Calculated properties

| formula | space group | system | theory | CBM effective mass [m0] |
|---|---|---|---|---|
| GeSiN2O | Cm, No. 8 | +1% biaxial strain in the (001) plane | PBEsol | 0.45 |
| ordered Ga1.5Al0.5O3 | Cm, No. 8 | +1% biaxial strain in the (100) plane, other dimensions held | GLLB-SC | 0.32 |